Task: estimate the r²SCAN+rVV10 result for NiAs-type PtSb [P63/mmc].
Answer: spectral bandwidth of optical hyperbolicity 0.00 eV, chroma C* 5, lightness L* 86, CIELAB a* -1, CIELAB b* 5 and lowest of the three principal plasma energies 6.52 eV

Q: What does r²SCAN+rVV10 give for hexagonal Sb2Te [P-3m1]?
A: The spectral bandwidth of optical hyperbolicity is 0.00 eV, the chroma C* is 3, the lightness L* is 88, the CIELAB a* is 1, the CIELAB b* is -3 and the solar absorption efficiency of a flat surface is 31 %.

Task: estimate the DFT (r2SCAN) result for NiBeSi (nickel beryllium silicide) [F-43m].
Answer: spectral bandwidth of optical hyperbolicity 0.00 eV, chroma C* 19, lightness L* 85, CIELAB a* 9, CIELAB b* 17 and lowest of the three principal plasma energies 8.75 eV

Q: What does DFT (r2SCAN) give for intermetallic ScAl2 [P63/mmc]?
A: The spectral bandwidth of optical hyperbolicity is 0.00 eV, the chroma C* is 3, the lightness L* is 81, the CIELAB a* is 0.00, the CIELAB b* is 3 and the lowest of the three principal plasma energies is 3.96 eV.

Task: estimate the r²SCAN+rVV10 result for Ti2COF [P3m1].
Answer: spectral bandwidth of optical hyperbolicity 0.79 eV, chroma C* 5, lightness L* 66, CIELAB a* 0.00, CIELAB b* 5 and lowest of the three principal plasma energies 0.74 eV

Q: What does DFT (r2SCAN) give for KGaAs [P4/nmm]?
A: The spectral bandwidth of optical hyperbolicity is 0.84 eV, the chroma C* is 11, the lightness L* is 71, the CIELAB a* is -10, the CIELAB b* is -5 and the lowest of the three principal plasma energies is 1.01 eV.

Task: estimate the DFT (r2SCAN) result for 1T-TiSe2 [P-3m1].
Answer: spectral bandwidth of optical hyperbolicity 0.08 eV, chroma C* 17, lightness L* 66, CIELAB a* 15, CIELAB b* 8 and lowest of the three principal plasma energies 0.93 eV

Q: What does r²SCAN+rVV10 give for Li2Mg2Pt [R-3m]?
A: The spectral bandwidth of optical hyperbolicity is 0.00 eV, the chroma C* is 14, the lightness L* is 89, the CIELAB a* is -3, the CIELAB b* is 13 and the lowest of the three principal plasma energies is 4.03 eV.

Q: What does DFT (r2SCAN) give for intermetallic CaMg4Pd [Pmma]?
A: The spectral bandwidth of optical hyperbolicity is 0.00 eV, the chroma C* is 3, the lightness L* is 89, the CIELAB a* is -3, the CIELAB b* is -1 and the lowest of the three principal plasma energies is 4.49 eV.

Task: estimate the DFT (r2SCAN) result for LiY2Si2 (lithium yttrium silicide) [P4/mbm].
Answer: spectral bandwidth of optical hyperbolicity 0.00 eV, lightness L* 72, CIELAB b* -1, lowest of the three principal plasma energies 2.50 eV, localised surface plasmon Q factor (−ε1/ε2) for 300 nm light 0.10 and polarised reflectance contrast ΔR at 300 nm 2 points

Task: estimate the DFT (r2SCAN) result for Ba2 O6 Te1 Tl1 [R-3].
Answer: spectral bandwidth of optical hyperbolicity 0.10 eV, chroma C* 9, lightness L* 45, CIELAB a* -9, CIELAB b* -3 and lowest of the three principal plasma energies 1.56 eV

Q: What does DFT (r2SCAN) give for Sc2Sb [P4/nmm]?
A: The spectral bandwidth of optical hyperbolicity is 0.00 eV, the chroma C* is 9, the lightness L* is 66, the CIELAB a* is 9, the CIELAB b* is -2 and the lowest of the three principal plasma energies is 1.66 eV.